Computed values

- magnesium mercury zinc sulfide (MgHgZnS3) (space group Pmm2, orthorhombic): PET-OMat-S (machine-learned potential) shear modulus (VRH average) 22.23 GPa, E_VRH 59.04 GPa, ν_H 0.328, longitudinal sound velocity v_l (polycrystalline) 4.346 km/s, transverse elastic wave velocity in the polycrystal 2.200 km/s, θ_D from elastic constants 257.1 K
- intermetallic SrZrAu2 (space group P4/mmm, tetragonal): PET-OMat-S (machine-learned potential) shear modulus (VRH average) 23.98 GPa, E_VRH 63.98 GPa, C11 86.54 GPa, C12 55.67 GPa, C13 44.75 GPa, C33 116.1 GPa
- calcium gold aluminum germanide (Ca3AuAl3Ge2) (space group P-62m, hexagonal): PET-OMat-S (machine-learned potential) shear modulus (VRH average) 49.91 GPa, E_VRH 117.9 GPa, C11 115.4 GPa, C12 30.67 GPa, C13 31.96 GPa, C33 137.6 GPa
- rubidium sodium magnesium arsenide (RbNaMg2As2) (space group P4mm, tetragonal): SG4 shear modulus (VRH average) 14.66 GPa, E_VRH 36.36 GPa, C11 68.85 GPa, C12 6.72 GPa, C13 14.09 GPa
- lithium platinum hydride (LiPtH) (space group P4/mmm, tetragonal): PET-OMat-S (machine-learned potential) shear modulus (VRH average) 48.78 GPa, E_VRH 126.4 GPa, C11 346.4 GPa, C12 78.71 GPa, C13 33.21 GPa, C33 107.0 GPa
- Hg6SSe2Te3 (space group P3m1): Stillinger-Weber (force field) shear modulus (VRH average) 16.26 GPa, E_VRH 43.83 GPa, C11 70.02 GPa, C12 38.30 GPa, C13 34.97 GPa, C33 75.76 GPa
- LiSr2NTe (space group P4/mmm, tetragonal): PET-OMAD-S (machine-learned potential) shear modulus (VRH average) 37.39 GPa, E_VRH 89.47 GPa, C11 111.8 GPa, C12 19.68 GPa, C13 28.89 GPa, C33 70.09 GPa
- intermetallic Mo6IrPt (space group Pm-3, cubic): PET-OMAD-S (machine-learned potential) shear modulus (VRH average) 96.61 GPa, E_VRH 259.4 GPa, highest zone-center phonon frequency of the computed cell 255.2 1/cm, ΔE_mix vs. Pm-3n Mo3Ir and Pm-3n Mo3Pt 3.679 meV per atom, ν_H 0.342, longitudinal sound velocity v_l (polycrystalline) 5.523 km/s
- titanium iridium cobalt germanide (TiIrCoGe) (space group I-4m2, tetragonal): PBEsol shear modulus (VRH average) 72.81 GPa, E_VRH 198.0 GPa, C11 286.4 GPa, C12 234.8 GPa, C13 178.2 GPa, C33 362.0 GPa
- TlSiS3 (space group P-31m, trigonal): LDA shear modulus (VRH average) 17.04 GPa, E_VRH 44.27 GPa, C11 103.2 GPa, C12 39.55 GPa, C13 13.54 GPa
- cesium thallium iodide (Cs4TlI5) (space group I4, tetragonal): PBEsol shear modulus (VRH average) 4.45 GPa, E_VRH 11.66 GPa, C11 23.46 GPa, C12 6.31 GPa, C13 2.82 GPa, C33 21.85 GPa
- intermetallic TiCu3Al4 (space group P4/mmm, tetragonal): SevenNet-l3i5 (machine-learned potential) (remark: doubtful: it relaxed to a cell whose proportions differ from the given one's by over 8%) shear modulus (VRH average) 33.17 GPa, E_VRH 90.59 GPa, C11 144.3 GPa, C12 87.80 GPa, C13 97.00 GPa, C33 162.6 GPa
- SrMgPt2Ga4 (space group Amm2): PET-OMat-S (machine-learned potential) shear modulus (VRH average) 26.63 GPa, E_VRH 69.99 GPa, ν_H 0.314, longitudinal sound velocity v_l (polycrystalline) 3.443 km/s, transverse elastic wave velocity in the polycrystal 1.792 km/s, θ_D from elastic constants 221.6 K
- Ca4Au4AsP3 (space group Imm2): PBEsol shear modulus (VRH average) 39.01 GPa, E_VRH 99.95 GPa, highest zone-center phonon frequency of the computed cell 319.3 1/cm, ΔE_mix vs. P63mc CaAuAs and P63mc CaAuP 2.489 meV per atom, ν_H 0.281, longitudinal sound velocity v_l (polycrystalline) 4.138 km/s
- Al4SnAs2Se (space group I-42m, tetragonal): PET-MAD-S 1.6 (machine-learned potential) shear modulus (VRH average) 33.93 GPa, E_VRH 85.62 GPa, C11 88.92 GPa, C12 45.74 GPa, C13 44.15 GPa, C33 92.72 GPa
- Ta3Ru4Cu (space group Pmmm): MACE-MPA-0 (machine-learned potential) shear modulus (VRH average) 96.84 GPa, E_VRH 258.1 GPa, ν_H 0.333, longitudinal sound velocity v_l (polycrystalline) 5.281 km/s, transverse elastic wave velocity in the polycrystal 2.645 km/s, θ_D from elastic constants 356.9 K
- silver indium iodide (Ag3In2I5) (space group C2/m, monoclinic): PET-MAD-S 1.6 (machine-learned potential) shear modulus (VRH average) 6.06 GPa, E_VRH 16.59 GPa, ν_H 0.369, longitudinal sound velocity v_l (polycrystalline) 2.224 km/s, transverse elastic wave velocity in the polycrystal 1.012 km/s, θ_D from elastic constants 105.5 K
- intermetallic Zr2TiSn (space group P4/mmm, tetragonal): SevenNet-l3i5 (machine-learned potential) shear modulus (VRH average) 25.80 GPa, E_VRH 71.68 GPa, C11 129.2 GPa, C12 89.45 GPa, C13 99.23 GPa, C33 140.0 GPa
- intermetallic ZrTa2Mo6 (space group P-31m, trigonal): PET-OMat-S (machine-learned potential) shear modulus (VRH average) 75.23 GPa, E_VRH 201.5 GPa, C11 314.1 GPa, C12 159.3 GPa, C13 168.5 GPa, C33 264.6 GPa
- Li3TaSe2Te2 (space group Cmm2, orthorhombic): MACE-MPA-0 (machine-learned potential) shear modulus (VRH average) 6.83 GPa, E_VRH 17.65 GPa, ν_H 0.292, longitudinal sound velocity v_l (polycrystalline) 2.482 km/s, transverse elastic wave velocity in the polycrystal 1.345 km/s, θ_D from elastic constants 138.2 K
- lutetium indium tungsten oxide (LuInW2O8) (space group P-3m1, trigonal): PET-OMat-S (machine-learned potential) shear modulus (VRH average) 13.48 GPa, E_VRH 35.14 GPa, C11 75.01 GPa, C12 36.45 GPa, C13 14.34 GPa, C33 29.21 GPa
- cadmium lead phosphide (CdPbP2) (space group I-42d, tetragonal): PET-OMAD-S (machine-learned potential) shear modulus (VRH average) 23.68 GPa, E_VRH 62.12 GPa, C11 73.92 GPa, C12 44.57 GPa, C13 45.22 GPa, C33 76.32 GPa
- cadmium hafnium tin oxide (Cd2HfSnO6) (space group R3, rhombohedral): PBEsol shear modulus (VRH average) 75.76 GPa, E_VRH 198.9 GPa, highest zone-center phonon frequency of the computed cell 725.7 1/cm, ΔE_mix vs. R3c CdSnO3 and R3c CdHfO3 -4.227 meV per atom, ν_H 0.312, longitudinal sound velocity v_l (polycrystalline) 5.821 km/s
- intermetallic Sr2PtCu (space group R3m, rhombohedral): MACE-MPA-0 (machine-learned potential) shear modulus (VRH average) 11.05 GPa, E_VRH 28.36 GPa, C11 57.17 GPa, C12 27.82 GPa, C13 7.07 GPa, C33 24.90 GPa
- CaLaRuCu (space group Amm2): PBEsol shear modulus (VRH average) 23.03 GPa, E_VRH 60.97 GPa, ν_H 0.324, longitudinal sound velocity v_l (polycrystalline) 3.719 km/s, transverse elastic wave velocity in the polycrystal 1.899 km/s, θ_D from elastic constants 224.9 K
- Sr2AuO2Cl (space group R-3m, rhombohedral): PET-OMAD-S (machine-learned potential) shear modulus (VRH average) 16.61 GPa, E_VRH 45.11 GPa, C11 83.00 GPa, C12 47.82 GPa, C13 34.80 GPa, C33 78.77 GPa
- calcium lead bromide (Ca2PbBr6) (space group C2/m, monoclinic): rVV10 shear modulus (VRH average) 8.26 GPa, E_VRH 21.56 GPa, ν_H 0.306
- yttrium scandium indium nitride (YScIn2N4) (space group Cmmm, orthorhombic): PBEsol shear modulus (VRH average) 113.2 GPa, E_VRH 280.8 GPa, ν_H 0.240, longitudinal sound velocity v_l (polycrystalline) 6.943 km/s, transverse elastic wave velocity in the polycrystal 4.060 km/s, θ_D from elastic constants 574.8 K
- ZnSc2HfO6 (space group R-3): MACE-MPA-0 (machine-learned potential) shear modulus (VRH average) 51.00 GPa, E_VRH 132.9 GPa, C11 310.8 GPa, C12 108.9 GPa, C13 47.35 GPa, C33 119.8 GPa
- indium gallium aluminum phosphide (InGa4AlP6) (space group P3m1, trigonal): GFN1-xTB (tight binding) shear modulus (VRH average) 36.78 GPa, E_VRH 94.05 GPa, C11 124.7 GPa, C12 45.57 GPa, C13 39.55 GPa, C33 138.1 GPa
- Cs2KYNb2O8 (space group P3m1): SevenNet-l3i5 (machine-learned potential) shear modulus (VRH average) 21.55 GPa, E_VRH 54.14 GPa, highest zone-center phonon frequency of the computed cell 869.4 1/cm, ν_H 0.256, longitudinal sound velocity v_l (polycrystalline) 4.016 km/s, transverse elastic wave velocity in the polycrystal 2.300 km/s
- niobium tungsten carbide (NbW2C) (space group Cmcm, orthorhombic): PET-MAD-S 1.6 (machine-learned potential) shear modulus (VRH average) 107.5 GPa, E_VRH 283.3 GPa, ν_H 0.318, longitudinal sound velocity v_l (polycrystalline) 5.257 km/s, transverse elastic wave velocity in the polycrystal 2.717 km/s, θ_D from elastic constants 380.6 K